Task: estimate the DFT-r2SCAN result for KCaAlH6 (P312).
Answer: hole eff. mass (ab plane) 2.6 m0 and hole effective mass along [001] 2.4 m0